| crystal | space group | case | method | computed largest energy gap near the Fermi level [eV] | computed E_LUMO − E_HOMO [eV] |
|---|---|---|---|---|---|
| Pb8S6SeTe | P2/m | substitutional tin on the lead site (site 3 of 4), on 1 of 16 sublattice sites | HSE06 | 0.505 | 0.505 |
| In4Al3P6As | R3m | - | HSE12s | 1.815 | 1.815 |